Compound & Symmetry & Case & Theory & Remark & Result \\
\hline
NbMoN$_2$ & No. 187 & V$_{\mathrm{N}}^{0}$ defect, 36-atom cell & DFT (r2SCAN) & - & average DOS within approximately ±0.4 eV of the Fermi level 0.358 states/eV per atom \\
VZn$_3$Ga$_3$ & No. 166 & neutral vanadium antisite on the Zn site, 28-atom cell & DFT (r2SCAN) & doubtful & average DOS within approximately ±0.4 eV of the Fermi level 0.312 states/eV per atom; spin polarisation of the electronic states near the Fermi level 4.96 %; total spin magnetic moment of the cell 2.335 μ_B; maximum spin magnetic moment on a single atom 2.201 μ_B \\
IrWO$_5$ & No. 38 & V$_{\mathrm{Ir}}^{0}$ defect, 28-atom cell & hybrid DFT (HSE06) & - & average DOS within approximately ±0.4 eV of the Fermi level 0.173 states/eV per atom \\
Ti$_3$Al$_3$Si$_2$C$_4$ & No. 164 & Ti$_{\mathrm{Al}}^{0}$ defect (6-fold site), 48-atom cell & DFT (r2SCAN) & - & average DOS within approximately ±0.4 eV of the Fermi level 0.206 states/eV per atom \\
Pt$_7$NiSi$_8$ & No. 6 & - & DFT (r2SCAN) & - & average DOS within approximately ±0.4 eV of the Fermi level 0.247 states/eV per atom \\
Ti7VC4 & R3m & neutral C vacancy (next to 6 Ti), 24-atom cell & DFT-LDA & - & average DOS within approximately ±0.4 eV of the Fermi level 0.806 states/eV per atom \\
Co$_3$Ag$_2$Al$_3$ & No. 5 & - & r²SCAN+rVV10 & - & average DOS within approximately ±0.4 eV of the Fermi level 0.437 states/eV per atom; spin polarisation of the electronic states near the Fermi level -30.34 %; maximum spin magnetic moment on a single atom 1.556 μ_B \\
Au4Ga3Sn3 & P3m1 & - & DFT (PBEsol) & doubtful & average DOS within approximately ±0.4 eV of the Fermi level 0.356 states/eV per atom \\
Y$_2$CrAgC & No. 123 & V$_{\mathrm{Cr}}^{0}$ defect, 30-atom cell & DFT (r2SCAN) & - & average DOS within approximately ±0.4 eV of the Fermi level 0.474 states/eV per atom; spin polarisation of the electronic states near the Fermi level -8.04 %; total spin magnetic moment of the cell 10.41 μ_B; maximum spin magnetic moment on a single atom 2.510 μ_B \\
Ba4BiTeO & P21/m & neutral Ba vacancy (14-fold site), 28-atom cell & DFT (r2SCAN) & - & average DOS within approximately ±0.4 eV of the Fermi level 0.510 states/eV per atom \\
WRh3 & P63/mmc & Y substituting for Rh, 1 in 18 & rMS-RPBEl & - & average DOS within approximately ±0.4 eV of the Fermi level 0.743 states/eV per atom \\
WRuNi2 & P4/mmm & neutral W vacancy, 32-atom cell & DFT (r2SCAN) & - & average DOS within approximately ±0.4 eV of the Fermi level 0.824 states/eV per atom \\